Simulation summary

Cs2OsCl6 (Fm-3m, No. 225)
functional: DFT-LDA
density of states N(E) averaged over approximately E_F ± 0.2 eV: 0.732 states/eV per atom
spin polarization around the Fermi energy: -99.69 %
max. atomic spin moment m_s: 1.288 μB

Fe4Ni5, thin film exposing the (100) face, about 11 Å thick ({110} on the underlying cubic axes), with Ru for the outermost Fe
functional: r2SCAN meta-GGA
density of states N(E) averaged over approximately E_F ± 0.2 eV: 0.850 states/eV per atom
spin polarization around the Fermi energy: -65.88 %
max. atomic spin moment m_s: 3.023 μB

CaRh2GaGe(1 0 0) (I4mm, No. 107), 6.2 Å film
functional: HSE06 hybrid DFT
density of states N(E) averaged over approximately E_F ± 0.2 eV: 0.465 states/eV per atom

Pd4CuAl3 (P4/mmm, No. 123)
functional: DFT (PBEsol)
remark: doubtful
density of states N(E) averaged over approximately E_F ± 0.2 eV: 0.321 states/eV per atom

ThSe(1 1 0) (Pm-3m, No. 221), 15.3 Å film
functional: HSE06 hybrid DFT
density of states N(E) averaged over approximately E_F ± 0.2 eV: 0.686 states/eV per atom

Hf2TaAu (P4/mmm), (110) surface, 7.1 Å film
functional: HSE06 hybrid DFT
density of states N(E) averaged over approximately E_F ± 0.2 eV: 0.650 states/eV per atom

Zr4RhGe (I422, No. 97)
functional: HISS+SOC
density of states N(E) averaged over approximately E_F ± 0.2 eV: 0.649 states/eV per atom

Pd5NiGeSi2(0 1 0) (Amm2, No. 38), 22.5 Å film
functional: DFT (PBEsol)
density of states N(E) averaged over approximately E_F ± 0.2 eV: 0.229 states/eV per atom

LaPdGaAl(11-20) (R3m, No. 160), 8.5 Å film
functional: MGGAC
density of states N(E) averaged over approximately E_F ± 0.2 eV: 0.714 states/eV per atom

CuAl2Se4(1 0 1) (I-42m, No. 121), 4.8 Å film
functional: DFT (PBEsol)
density of states N(E) averaged over approximately E_F ± 0.2 eV: 0.939 states/eV per atom

ScV2B6 (P6/mmm)
functional: HSEsol
density of states N(E) averaged over approximately E_F ± 0.2 eV: 0.249 states/eV per atom

SrCd2, thin film exposing the (110) face, about 11 Å thick, with Ag for the outermost Cd
functional: r2SCAN meta-GGA
density of states N(E) averaged over approximately E_F ± 0.2 eV: 0.656 states/eV per atom

BaGaAl(11-20) (P-6m2, No. 187), 8.9 Å film
functional: HSE06 hybrid DFT
remark: doubtful
density of states N(E) averaged over approximately E_F ± 0.2 eV: 0.392 states/eV per atom

Pt3AgCu8(0 0 1) (C2/m, No. 12), 6.4 Å film
functional: r2SCAN meta-GGA
remark: doubtful
density of states N(E) averaged over approximately E_F ± 0.2 eV: 0.326 states/eV per atom

Fe5Co4Ni (P4/m)
functional: r2SCAN meta-GGA
density of states N(E) averaged over approximately E_F ± 0.2 eV: 0.679 states/eV per atom
spin polarization around the Fermi energy: -64.52 %
max. atomic spin moment m_s: 3.123 μB

Nb5Bi(1 0 0) (Cmmm, No. 65), 4.6 Å film
functional: DFT (PBEsol)
remark: doubtful
density of states N(E) averaged over approximately E_F ± 0.2 eV: 0.817 states/eV per atom

SrRhGa(1 0 1) (P4/nmm, No. 129), 7.5 Å film
functional: r2SCAN meta-GGA
density of states N(E) averaged over approximately E_F ± 0.2 eV: 0.665 states/eV per atom

Pd4Ni(1 0 1) (I4/mmm, No. 139), 8.1 Å film
functional: DFT (PBEsol)
remark: doubtful: two programs disagree under PBEsol
density of states N(E) averaged over approximately E_F ± 0.2 eV: 1.845 states/eV per atom
max. atomic spin moment m_s: 0.947 μB

Mg2Ga2Al3(0 1 0) (C2/m, No. 12), 10.1 Å film
functional: r2SCAN meta-GGA
remark: doubtful
density of states N(E) averaged over approximately E_F ± 0.2 eV: 0.377 states/eV per atom

Y2Pt6P (R-3m), (0001) surface, 11.3 Å film
functional: HISS
density of states N(E) averaged over approximately E_F ± 0.2 eV: 0.152 states/eV per atom

CaLaCo4P4(1 0 1) (P4/mmm, No. 123), 3.5 Å film
functional: r2SCAN+SOC
density of states N(E) averaged over approximately E_F ± 0.2 eV: 0.436 states/eV per atom
max. atomic spin moment m_s: 1.291 μB
maximum absolute site-resolved orbital moment m_orb: 0.062 μB

Ti4RuAg(1 1 0) (P4/mmm, No. 123), 4.2 Å film
functional: HSE06 hybrid DFT
density of states N(E) averaged over approximately E_F ± 0.2 eV: 0.623 states/eV per atom

Sr2Bi3 (Immm, No. 71)
functional: HSE06 hybrid DFT
density of states N(E) averaged over approximately E_F ± 0.2 eV: 0.389 states/eV per atom

Nb4AuAlC2(11-20) (P-6m2, No. 187), 7.8 Å film
functional: r2SCAN meta-GGA
density of states N(E) averaged over approximately E_F ± 0.2 eV: 0.545 states/eV per atom

NbRh8(0 0 1) (I4/mmm, No. 139), 7.6 Å film
functional: r2SCAN meta-GGA
density of states N(E) averaged over approximately E_F ± 0.2 eV: 1.480 states/eV per atom

MgGaAs(0 0 1) (C2, No. 5), 15.0 Å film
functional: rVV10
remark: doubtful: the cell's symmetry or starting geometry may have kept it from a lower structure
density of states N(E) averaged over approximately E_F ± 0.2 eV: 0.040 states/eV per atom

SrIr2CuGa4 (R-3m)
functional: vdW-DF-cx
density of states N(E) averaged over approximately E_F ± 0.2 eV: 0.452 states/eV per atom

YPdAuAg(1 0 0) (I-4m2, No. 119), 4.2 Å film
functional: HSE06 hybrid DFT
remark: doubtful
density of states N(E) averaged over approximately E_F ± 0.2 eV: 0.371 states/eV per atom

Ca3MnGa3Ge2 (P-62m, No. 189)
functional: HSE06 hybrid DFT
density of states N(E) averaged over approximately E_F ± 0.2 eV: 0.252 states/eV per atom
spin polarization around the Fermi energy: -33.84 %
max. atomic spin moment m_s: 4.308 μB

BaPtGe (P213), (001) surface, 13.5 Å film
functional: r2SCAN meta-GGA
density of states N(E) averaged over approximately E_F ± 0.2 eV: 0.389 states/eV per atom

beta-WB (Cmcm), (100) surface, 4.7 Å film
functional: DFT-LDA
density of states N(E) averaged over approximately E_F ± 0.2 eV: 0.672 states/eV per atom

YScAuAg (F-43m)
functional: HISS
density of states N(E) averaged over approximately E_F ± 0.2 eV: 0.522 states/eV per atom
mean Fermi velocity ⟨v_F⟩: 6.355 10⁵ m/s